{"compound": "film of Rh(111) on fluorite-structured NiSi2(110)", "method": "r²SCAN+rVV10", "spacing [Å]": 1.83}